When hexagonal SiGe [P6₃/mmc] is calculated with WC (remark: doubtful: it includes the strain energy of another functional's geometry), the formation energy from the elements is 0.29 eV per atom.
We ran SevenNet-l3i5 (machine-learned potential) on hexagonal ruthenium lead germanide (Ru₆PbGe) [P6̄m2] and found that its formation energy from the elements is 0.33 eV per atom.